[AM05] RbKAs2F12 in P-1: hole effective mass (harmonic mean over directions) = 5.385 m_e